Simulation summary

With r2SCAN+rVV10, we obtain for the (201) surface of Er2ZnS4 [Pnma] a surface energy γ of 0.9 J/m^2. With DFT-r2SCAN, we obtain for Mg<sub>4</sub>Al<sub>3</sub>Os(HPO<sub>4</sub>)<sub>4</sub>(PO<sub>4</sub>)<sub>4</sub>·8H<sub>2</sub>O [P1] (remark: the magnetic order is undecided) a maximum local magnetic moment of 0.51 μ_B, a spontaneous magnetization of 0.02 T and an energetic preference for ferromagnetism over the lowest-lying alternative ordering of 0.0 meV per magnetic atom. With DFT-r2SCAN, we obtain for Ba3SnO4 [Pmn21] a formation energy of -2.5 eV/atom. With DFT-r2SCAN, we obtain for Pt2MnSi [Cmcm] a bulk elastic modulus of 185 GPa.